Calculated properties

[harmonic transition-state theory on rev-vdW-DF2] the reaction Rh(hfac)(CO)2* → Rh(CF3C(O)CC(CF3)O)(CO)2* + H* on Rh(211) precovered with 10.1 H per nm², 1.78 nm² cell, hfac: hexafluoroacetylacetonate (remark: this method missed its lab check on clean surfaces' barriers; the barrier may be far too high, as the path may not begin at the reactant's lowest pose; may be too fast, as any rise to the separated fragments isn't counted): log10 of the forward rate constant in s⁻¹ (200 °C) = 2.3, log10 of the forward rate constant in s⁻¹ (300 °C) = 4.4, log10 of the forward rate constant in s⁻¹ (400 °C) = 5.8, log10 of the reaction probability per collision from the gas (300 °C, if the layer doesn't block it) = 0.0
[harmonic transition-state theory on RPBE//rev-vdW-DF2] reaction Al(CH3CH(CH2)CH3)* + H* → Al* + CH3CH(CH3)CH3* on Al/Cu-terminated η2-CuAl(001) (axes b < c < a) (remark: a lower minimum lies just before the saddle): log10 of the forward rate constant in s⁻¹ (200 °C, per site at unit coverages) = -1.6, log10 of the forward rate constant in s⁻¹ (300 °C, per site at unit coverages) = 0.9, log10 of the forward rate constant in s⁻¹ (400 °C, per site at unit coverages) = 2.7
[harmonic transition-state theory on optB88-vdW//rev-vdW-DF2] surface reaction SiHBr2(a) → SiHBr(a) + Br(a) on the Si termination of hexagonal MoSi2(10-11) (remark: the same calculation in rev-vdW-DF2 missed its lab check on barriers; the surface itself rearranges; a bond is so stretched that an adsorbate may be little more than its pieces; the path may not begin at the reactant's pose): log10 of the forward rate constant in s⁻¹ (200 °C) = 10.0, log10 of the forward rate constant in s⁻¹ (300 °C) = 10.4, log10 of the forward rate constant in s⁻¹ (400 °C) = 10.7
[harmonic transition-state theory on r2SCAN+rVV10//rev-vdW-DF2] dissociation of adsorbed Al(CH3CH(CH2)CH3)3 into Al(CH3CH(CH2)CH3)2* plus CH3CH(CH2)CH3* on mixed Al/Ni-terminated NiAl(110) preloaded with 1.8 CH2CHCH2 per square nanometre, surface cell area 1.64 nm² (remark: the same calculation in rev-vdW-DF2 missed its lab check on clean surfaces' barriers; the barrier may be too high, as the path starts above the reactants' lowest state; the saddle has no imaginary mode on a rigid slab; the layer rearranges into a higher form than its reference, and a lower one may exist; may be too fast, as any rise to the separated fragments isn't counted): log10 of the forward rate constant in s⁻¹ (200 °C) = 7.0, log10 of the forward rate constant in s⁻¹ (300 °C) = 7.8, log10 of the forward rate constant in s⁻¹ (400 °C) = 8.4
[harmonic transition-state theory on rev-vdW-DF2] HCOOH* dissociation into HCO* and OH* on Mo(110) with 4.5 preadsorbed N(CH3)2 per nm², surface cell area 1.12 nm² (remark: this method missed its lab check on clean surfaces' barriers; the layer rearranges into a higher form than its reference, and a lower one may exist): log10 of the forward rate constant in s⁻¹ (200 °C) = 8.0, log10 of the forward rate constant in s⁻¹ (300 °C) = 8.8, log10 of the forward rate constant in s⁻¹ (400 °C) = 9.4, log10 of the backward rate constant in s⁻¹ (300 °C, per site at unit coverages) = -3.7
[harmonic transition-state theory on rev-vdW-DF2] cleavage of CCCHCC* into CCHCC* and C* on Al/Cu-terminated θ-CuAl2(101) (remark: this method missed its lab check on barriers; the saddle has no imaginary mode on a rigid slab; the barrier may be too low, as DFT didn't follow the whole path): log10 of the forward rate constant in s⁻¹ (200 °C) = -5.2, log10 of the forward rate constant in s⁻¹ (300 °C) = -2.1, log10 of the forward rate constant in s⁻¹ (400 °C) = 0.2
[harmonic transition-state theory on rev-vdW-DF2] SiH4* → SiH3* + H* on Si-terminated NbSi2(10-12) with 13.7 Si/nm² preadsorbed, surface cell area 1.53 nm² (remark: this method missed its lab check on clean surfaces' barriers; the layer has a lower arrangement that the search missed): log10 of the forward rate constant in s⁻¹ (200 °C) = 5.2, log10 of the forward rate constant in s⁻¹ (300 °C) = 6.2, log10 of the forward rate constant in s⁻¹ (400 °C) = 6.9, log10 of the backward rate constant in s⁻¹ (300 °C, per site at unit coverages) = 0.5, log10 of the reaction probability per collision from the gas (300 °C) = -5.0
[harmonic transition-state theory on RPBE//rev-vdW-DF2] surface step SiH3CH3(ads) → CH3(ads) + SiH3(ads) on Ni/Si-terminated NiSi(111) with a preadsorbed acac coverage of 1.9 nm⁻², 1.54 nm² cell, acac: acetylacetonate (remark: only an estimate, as no saddle converged; the reactant is unbound in this method, so this means little): log10 of the forward rate constant in s⁻¹ (200 °C) = -6.8, log10 of the forward rate constant in s⁻¹ (300 °C) = -3.7, log10 of the forward rate constant in s⁻¹ (400 °C) = -1.6
[harmonic transition-state theory on rev-vdW-DF2] CFO* → CF* + O* on Ir(100) (remark: this method missed its lab check on barriers): log10 of the forward rate constant in s⁻¹ (200 °C) = 4.8, log10 of the forward rate constant in s⁻¹ (300 °C) = 6.2, log10 of the forward rate constant in s⁻¹ (400 °C) = 7.1, log10 of the backward rate constant in s⁻¹ (300 °C, per site at unit coverages) = 5.6
[harmonic transition-state theory on r2SCAN+rVV10//rev-vdW-DF2] the reaction Al(CH3CH(CH2)CH3)3Cl* + Co(tmeda)Cl* → Co(CH3CH(CH2)CH3)(tmeda)Cl* + Al(CH3CH(CH2)CH3)2Cl* on Al/Co-terminated CoAl(110), tmeda: tetramethylethylenediamine (remark: the same calculation in rev-vdW-DF2 missed its lab check on barriers; the energy of spin polarization is rev-vdW-DF2's; may be too high, as its change with spin is borrowed; only an estimate, as no saddle converged; the slab's lower magnetic state isn't used): log10 of the forward rate constant in s⁻¹ (200 °C, per site at unit coverages) = -11.3, log10 of the forward rate constant in s⁻¹ (300 °C, per site at unit coverages) = -7.1, log10 of the forward rate constant in s⁻¹ (400 °C, per site at unit coverages) = -4.2
[harmonic transition-state theory on r2SCAN+rVV10//rev-vdW-DF2] MoOBr* → MoBr* + O* elementary reaction on Si-terminated Mo3Si ((110) facet) with an O precoverage of 8.9 per nm², surface cell area 1.35 nm² (remark: the same calculation in rev-vdW-DF2 missed its lab check on clean surfaces' barriers; the surface itself rearranges; the layer has a lower arrangement that the search missed; the layer rearranges into a higher form than its reference, and a lower one may exist): log10 of the forward rate constant in s⁻¹ (200 °C) = 5.6, log10 of the forward rate constant in s⁻¹ (300 °C) = 6.9, log10 of the forward rate constant in s⁻¹ (400 °C) = 7.8
[harmonic transition-state theory on rev-vdW-DF2] scission of surface-bound CH3NH2 into surface-bound CH3 and NH2 on Pt(111) (remark: this method missed its lab check on barriers): log10 of the forward rate constant in s⁻¹ (200 °C) = -9.7, log10 of the forward rate constant in s⁻¹ (300 °C) = -5.8, log10 of the forward rate constant in s⁻¹ (400 °C) = -3.0, log10 of the backward rate constant in s⁻¹ (300 °C, per site at unit coverages) = -3.2, log10 of the reaction probability per collision from the gas (300 °C) = -10.7
[harmonic transition-state theory on rev-vdW-DF2] the reaction Mo((CH3)3CN)(N(CH3)2)2* → Mo(N(CH3)2)2* + (CH3)3CN* on Si-terminated Mo5Si3(110) (remark: this method missed its lab check on barriers; no saddle was found on the path): log10 of the forward rate constant in s⁻¹ (200 °C) = 9.5, log10 of the forward rate constant in s⁻¹ (300 °C) = 10.2, log10 of the forward rate constant in s⁻¹ (400 °C) = 10.8, log10 of the backward rate constant in s⁻¹ (300 °C, per site at unit coverages) = 0.9
[harmonic transition-state theory on r2SCAN+rVV10//rev-vdW-DF2] reaction TiCpCl3* → TiCl3* + (Cp)* on Si-terminated C54-TiSi2(111) precovered with 17.6 Ti per nm², surface cell area 1.36 nm² (remark: the same calculation in rev-vdW-DF2 missed its lab check on clean surfaces' barriers; the program warned about an electronic state; an adsorbed state may be short-lived; it may split as it lands; may include the slab's own magnetism; DFT didn't follow the whole path; may be too fast, as any rise to the separated fragments isn't counted): log10 of the forward rate constant in s⁻¹ (200 °C) = 6.4, log10 of the forward rate constant in s⁻¹ (300 °C) = 7.6, log10 of the forward rate constant in s⁻¹ (400 °C) = 8.4
[harmonic transition-state theory on r2SCAN+rVV10//rev-vdW-DF2] dissociation of adsorbed CH3CH2I into adsorbed C2H5 and I on CH3-precovered Ru(0001) (5.9 CH3 per nm²), surface cell area 1.02 nm² (remark: the same calculation in rev-vdW-DF2 missed its lab check on clean surfaces' barriers): log10 of the forward rate constant in s⁻¹ (200 °C) = 13.0, log10 of the forward rate constant in s⁻¹ (300 °C) = 13.1, log10 of the forward rate constant in s⁻¹ (400 °C) = 13.1, log10 of the backward rate constant in s⁻¹ (300 °C, per site at unit coverages) = -1.7
[harmonic transition-state theory on RPBE//rev-vdW-DF2] H2* dissociation to 2 H* on CoSi(100) (Co/Si termination, 8.5 Cl/nm² precoverage), surface cell area 1.17 nm² (remark: the surface itself rearranges; the reactant is unbound in this method, so this means little): log10 of the forward rate constant in s⁻¹ (200 °C) = 11.6, log10 of the forward rate constant in s⁻¹ (300 °C) = 11.8, log10 of the forward rate constant in s⁻¹ (400 °C) = 12.0
[harmonic transition-state theory on RPBE//rev-vdW-DF2] reaction Si3H8* + F* → SiH3SiH2SiH2* + HF* on Si-terminated PtSi(011) (axes b < a < c) precovered with 5.1 F per nm², surface cell area 1.58 nm² (remark: it may split as it lands; the surface itself rearranges): log10 of the forward rate constant in s⁻¹ (200 °C, per site at unit coverages) = -9.2, log10 of the forward rate constant in s⁻¹ (300 °C, per site at unit coverages) = -5.4, log10 of the forward rate constant in s⁻¹ (400 °C, per site at unit coverages) = -2.7
[harmonic transition-state theory on optB88-vdW//rev-vdW-DF2] reaction NiCl2* + Zn* → NiCl* + ZnCl* on the Ni(111) surface (remark: the same calculation in rev-vdW-DF2 missed its lab check on barriers; close to its periodic image, so may depend on the cell's size): log10 of the forward rate constant in s⁻¹ (200 °C, per site at unit coverages) = 7.9, log10 of the forward rate constant in s⁻¹ (300 °C, per site at unit coverages) = 8.8, log10 of the forward rate constant in s⁻¹ (400 °C, per site at unit coverages) = 9.4, log10 of the backward rate constant in s⁻¹ (300 °C, per site at unit coverages) = 11.0
[harmonic transition-state theory on r2SCAN+rVV10//rev-vdW-DF2] surface reaction SiH2I2* → SiHI2* + H* on silicon-terminated tetragonal WSi2(112) precovered with 4.0 N(CH3)2/nm², surface cell area 1.24 nm² (remark: the same calculation in rev-vdW-DF2 missed its lab check on clean surfaces' barriers; the barrier may be too low, as DFT didn't follow the whole path): log10 of the forward rate constant in s⁻¹ (200 °C) = 4.8, log10 of the forward rate constant in s⁻¹ (300 °C) = 6.2, log10 of the forward rate constant in s⁻¹ (400 °C) = 7.2, log10 of the backward rate constant in s⁻¹ (300 °C, per site at unit coverages) = 2.6, log10 of the reaction probability per collision from the gas (300 °C, if the layer doesn't block it) = -7.2
[harmonic transition-state theory on RPBE//rev-vdW-DF2] SiH2I2* → SiHI2* + H* on Cl-precovered, Si-terminated CoSi2(111) (9.0 Cl/nm²), surface cell area 1.12 nm² (remark: the surface itself rearranges; the layer rearranges into a higher form than its reference, and a lower one may exist; may include a further rebuilding of the surface; the reactant is unbound in this method, so this means little): log10 of the forward rate constant in s⁻¹ (200 °C) = -20.3, log10 of the forward rate constant in s⁻¹ (300 °C) = -14.5, log10 of the forward rate constant in s⁻¹ (400 °C) = -10.4
[harmonic transition-state theory on optB88-vdW//rev-vdW-DF2] reaction Hf(cyclo[CCHCHCHCH])(NH)Cl* → Hf(cyclo[CCHCHCHCH])(NH)* + Cl* on Hf/N-terminated HfN(100) (remark: the same calculation in rev-vdW-DF2 missed its lab check on barriers): log10 of the forward rate constant in s⁻¹ (200 °C) = 3.1, log10 of the forward rate constant in s⁻¹ (300 °C) = 4.8, log10 of the forward rate constant in s⁻¹ (400 °C) = 6.1, log10 of the backward rate constant in s⁻¹ (300 °C, per site at unit coverages) = 8.4
[harmonic transition-state theory on r2SCAN+rVV10//rev-vdW-DF2] elementary step CO* → C* + O* on a NiSi2(111) slab with Si termination and 15.6 Si/nm² precoverage, surface cell area 1.15 nm² (remark: the same calculation in rev-vdW-DF2 missed its lab check on clean surfaces' barriers; the barrier may be too high, as the path starts above the reactants' lowest state; the surface itself rearranges): log10 of the forward rate constant in s⁻¹ (200 °C) = 0.3, log10 of the forward rate constant in s⁻¹ (300 °C) = 1.9, log10 of the forward rate constant in s⁻¹ (400 °C) = 3.0, log10 of the reaction probability per collision from the gas (300 °C) = -11.0
[harmonic transition-state theory on optB88-vdW//rev-vdW-DF2] AlCl2I(ads) → AlCl2(ads) + I(ads) on Al-terminated D023-ZrAl3(110) (remark: the same calculation in rev-vdW-DF2 missed its lab check on barriers; the saddle is mainly another motion than the bond's breaking): log10 of the forward rate constant in s⁻¹ (200 °C) = 12.2, log10 of the forward rate constant in s⁻¹ (300 °C) = 12.2, log10 of the forward rate constant in s⁻¹ (400 °C) = 12.2, log10 of the backward rate constant in s⁻¹ (300 °C, per site at unit coverages) = 10.6, log10 of the reaction probability per collision from the gas (300 °C) = 0.0
[harmonic transition-state theory on rev-vdW-DF2] Ta(NH)Cl4* decomposition to TaCl4* and NH* over the N-terminated (10-11) facet of epsilon-TaN (remark: this method missed its lab check on barriers; a bond is so stretched that an adsorbate may be little more than its pieces; the saddle has no imaginary mode on a rigid slab; the barrier may be too low, as DFT didn't follow the whole path): log10 of the forward rate constant in s⁻¹ (200 °C) = 3.4, log10 of the forward rate constant in s⁻¹ (300 °C) = 4.9, log10 of the forward rate constant in s⁻¹ (400 °C) = 6.0
[harmonic transition-state theory on r2SCAN+rVV10//rev-vdW-DF2] splitting of chemisorbed C2H6 into adsorbed C2H5 and a hydrogen adatom on Al-terminated Ni2Al3(10-11) (remark: the same calculation in rev-vdW-DF2 missed its lab check on barriers): log10 of the forward rate constant in s⁻¹ (200 °C) = 0.8, log10 of the forward rate constant in s⁻¹ (300 °C) = 2.6, log10 of the forward rate constant in s⁻¹ (400 °C) = 3.8, log10 of the backward rate constant in s⁻¹ (300 °C, per site at unit coverages) = -1.2, log10 of the reaction probability per collision from the gas (300 °C) = -9.2
[harmonic transition-state theory on r2SCAN+rVV10//rev-vdW-DF2] the reaction SiI3N(CH3)2* → N(CH3)2* + SiI3* on Si-terminated HfSi(210) (axes b < c < a) (remark: the same calculation in rev-vdW-DF2 missed its lab check on barriers; an adsorbate has partly split; it probably has a faster way to split; only an estimate, as no saddle converged): log10 of the forward rate constant in s⁻¹ (200 °C) = 9.0, log10 of the forward rate constant in s⁻¹ (300 °C) = 9.5, log10 of the forward rate constant in s⁻¹ (400 °C) = 9.9, log10 of the backward rate constant in s⁻¹ (300 °C, per site at unit coverages) = 5.2
[harmonic transition-state theory on r2SCAN+rVV10//rev-vdW-DF2] surface step SiH2I2* → SiH2I* + I* on the Si-terminated (011) facet of MnP-structured RhSi (axis convention b < a < c) at 12.6 Si/nm² precoverage, surface cell area 1.58 nm² (remark: the same calculation in rev-vdW-DF2 missed its lab check on clean surfaces' barriers; the search may have missed a lower arrangement of the layer): log10 of the forward rate constant in s⁻¹ (200 °C) = 9.6, log10 of the forward rate constant in s⁻¹ (300 °C) = 10.0, log10 of the forward rate constant in s⁻¹ (400 °C) = 10.4, log10 of the backward rate constant in s⁻¹ (300 °C, per site at unit coverages) = -0.2, log10 of the reaction probability per collision from the gas (300 °C) = -1.3
[harmonic transition-state theory on r2SCAN+rVV10//rev-vdW-DF2] reaction Ru(chd)(CO)3* → Ru(cyclo[CH2CHCHCHCHCH])(CO)3* + H* on Ru/Si-terminated CsCl-type RuSi(110), chd: 1,3-cyclohexadiene (remark: the same calculation in rev-vdW-DF2 missed its lab check on barriers; the barrier may be too low, as DFT didn't follow the whole path; the barrier may be far too high, as the path may not begin at the reactant's lowest pose): log10 of the forward rate constant in s⁻¹ (200 °C) = -7.2, log10 of the forward rate constant in s⁻¹ (300 °C) = -3.3, log10 of the forward rate constant in s⁻¹ (400 °C) = -0.6, log10 of the reaction probability per collision from the gas (300 °C) = -5.3
[harmonic transition-state theory on rev-vdW-DF2] reaction ZrBr4* + Si* → ZrBr3* + SiBr* on Si-terminated ZrSi2(021) (axes c < a < b) (remark: this method missed its lab check on barriers; the saddle has no imaginary mode on a rigid slab): log10 of the forward rate constant in s⁻¹ (200 °C, per site at unit coverages) = 9.3, log10 of the forward rate constant in s⁻¹ (300 °C, per site at unit coverages) = 9.9, log10 of the forward rate constant in s⁻¹ (400 °C, per site at unit coverages) = 10.3, log10 of the backward rate constant in s⁻¹ (300 °C, per site at unit coverages) = 6.1